Computed values

PBE0-D4//rev-vdW-DF2 run on solid Hf(C11H23N2)(C5Me5)(Me)2 (C11H23N2 has SMILES CCN=C([N-]C(C)(C)C)C(C)(C)C), molecular crystal, P21/c, Z = 4 per primitive cell, hypothetical packing taken from the Zr analogue, ordered model of a disordered structure (remark: the same calculation in rev-vdW-DF2 missed its lab check on differences between like compounds) finished: static sublimation energy (no vibrations) = 108.0 kJ/mol, sublimation enthalpy at 298 K (estimated as the static energy minus 2RT) = 103.0 kJ/mol, D4 dispersion part of the static sublimation energy = 125.1 kJ/mol
rev-vdW-DF2 run on solid In(C4H10NO)(tBu)2 (C4H10NO has SMILES CNCCC[O-]), molecular crystal, space group Pbcn, 8 formula units per primitive cell, hypothetical packing copied from the Ga analogue (remark: this method missed its lab check on differences between like compounds; this functional's sublimation energies depend on the pseudopotentials) finished: static sublimation energy (no vibrations) = 126.3 kJ/mol, sublimation enthalpy at 298 K (estimated as the static energy minus 2RT) = 121.3 kJ/mol, energy to separate the crystal into unrelaxed molecules = 141.0 kJ/mol, energy change of a free molecule on relaxing from its shape in the crystal = -14.7 kJ/mol
r²SCAN+rVV10//rev-vdW-DF2 run on solid Ba(C11H14F6NO3)2 (C11H14F6NO3 has SMILES CCOCCOCCN=C(C=C([O-])C(F)(F)F)C(F)(F)F), molecular crystal, P21, Z = 4 (primitive cell) (remark: the same calculation in rev-vdW-DF2 missed its lab check on differences between like compounds) finished: static sublimation energy (no vibrations) = 209.7 kJ/mol, sublimation enthalpy at 298 K (estimated as the static energy minus 2RT) = 204.7 kJ/mol
PBE0-D4//rev-vdW-DF2 run on solid Ca(C11H21N2)2 (C11H21N2 has SMILES CC(=CC(C)=NC(C)C)[N-]C(C)C), molecular crystal, space group C2/c, 6 formula units per primitive cell (remark: the same calculation in rev-vdW-DF2 missed its lab check on differences between like compounds) finished: static sublimation energy (no vibrations) = 123.9 kJ/mol, sublimation enthalpy at 298 K (estimated as the static energy minus 2RT) = 119.0 kJ/mol, D4 dispersion part of the static sublimation energy = 148.1 kJ/mol
PBE0-D4//rev-vdW-DF2 run on solid Lu(C11H24N3)(C5H5)2 (C11H24N3 has SMILES CC(C)[N-]C(=NC(C)(C)C)NC(C)C), molecular crystal, space group Pbca, 8 formula units per primitive cell, hypothetical packing copied from the Yb analogue (remark: the same calculation in rev-vdW-DF2 missed its lab check on differences between like compounds) finished: static sublimation energy (no vibrations) = 114.6 kJ/mol, sublimation enthalpy at 298 K (estimated as the static energy minus 2RT) = 109.7 kJ/mol, D4 dispersion part of the static sublimation energy = 125.6 kJ/mol
r²SCAN-D4//rev-vdW-DF2 run on solid Sn(C7H5O2)2(Me)2 (C7H5O2 has SMILES O=c1cccccc1[O-]), molecular solid, P21/c, 4 f.u. per primitive cell (remark: the same calculation in rev-vdW-DF2 missed its lab check on differences between like compounds) finished: static sublimation energy (no vibrations) = 133.3 kJ/mol, sublimation enthalpy at 298 K = 127.6 kJ/mol, D4 dispersion part of the static sublimation energy = 79.7 kJ/mol
PBE0-D4//rev-vdW-DF2 run on solid La(C12H19)3 (C12H19 has SMILES Cc1c(C)c(C)[c-](C(C)C)c1C), molecular solid, C2/c, 4 f.u. per primitive cell (remark: the same calculation in rev-vdW-DF2 missed its lab check on differences between like compounds) finished: static sublimation energy (no vibrations) = 140.7 kJ/mol, sublimation enthalpy at 298 K (estimated as the static energy minus 2RT) = 135.8 kJ/mol, D4 dispersion part of the static sublimation energy = 172.4 kJ/mol
r²SCAN-D4//rev-vdW-DF2 run on solid Cr(C11H10)(CO)3 (C11H10 has SMILES C1=CC2CC1c1ccccc12), molecular crystal, space group Pna21, 4 formula units per primitive cell (remark: the same calculation in rev-vdW-DF2 missed its lab check on differences between like compounds) finished: static sublimation energy (no vibrations) = 111.5 kJ/mol, sublimation enthalpy at 298 K = 105.4 kJ/mol, D4 dispersion part of the static sublimation energy = 61.0 kJ/mol